First-principles data

Formula  Symmetry  Functional  Result
Zr2Pd9Ge  P4/mmm  r2SCAN meta-GGA  mean Bader basin volume V_Bader of Zr 12.3 Å^3; mean Bader basin volume V_Bader of Pd 16.5 Å^3; mean Bader basin volume V_Bader of Ge 14.2 Å^3
Mn4GaSe8  F-43m  r2SCAN meta-GGA  mean Bader basin volume V_Bader of Mn 10.9 Å^3; mean Bader basin volume V_Bader of Ga 15.3 Å^3; mean Bader basin volume V_Bader of Se 28.6 Å^3
Y2Ag3Ga  Pmm2  r2SCAN meta-GGA  mean Bader basin volume V_Bader of Y 16.5 Å^3; mean Bader basin volume V_Bader of Ag 24.6 Å^3; mean Bader basin volume V_Bader of Ga 22.6 Å^3
Yb2Te2S2O13  P-1  r2SCAN meta-GGA  mean Bader basin volume V_Bader of Yb 12.4 Å^3; mean Bader basin volume V_Bader of Te 19.4 Å^3; mean Bader basin volume V_Bader of S 3.4 Å^3; mean Bader basin volume V_Bader of O 15.9 Å^3
VRhPd  Cmcm  r2SCAN meta-GGA  mean Bader basin volume V_Bader of V 9.8 Å^3; mean Bader basin volume V_Bader of Rh 16.4 Å^3; mean Bader basin volume V_Bader of Pd 15.5 Å^3
RbMnSbCl6  P312  r2SCAN+U+rVV10  mean Bader basin volume V_Bader of Rb 29.0 Å^3; mean Bader basin volume V_Bader of Mn 11.4 Å^3; mean Bader basin volume V_Bader of Sb 18.7 Å^3; mean Bader basin volume V_Bader of Cl 33.9 Å^3
NbSb2  C2/m  r2SCAN meta-GGA  mean Bader basin volume V_Bader of Nb 16.0 Å^3; mean Bader basin volume V_Bader of Sb 26.4 Å^3
La2Pt3ZnAl4  P-4m2  r2SCAN meta-GGA  mean Bader basin volume V_Bader of La 21.5 Å^3; mean Bader basin volume V_Bader of Pt 33.1 Å^3; mean Bader basin volume V_Bader of Zn 19.7 Å^3; mean Bader basin volume V_Bader of Al 8.6 Å^3